Task: estimate the r2SCAN result for an In atom (bonded to 5 O; 3.30 Å from the defect) at an O vacancy (charge 0; the missing O was bonded to 2 Ga and 3 Zn; nearest metals Zn at 1.7 Å, Ga at 1.7 Å, Ga at 2.3 Å, Zn at 2.4 Å and Zn at 2.5 Å) in low-density a-InGaZnO4 (ρ = 5.53 g/cm³) (remark: not checked against measurements; a learned potential made the glass; with the core hole its sign may differ).
Answer: initial-state In 1s core-level binding energy shift relative to the In average in the defect-free film 0.32 eV and defect-induced initial-state shift in the In 1s binding energy of the same atom 0.11 eV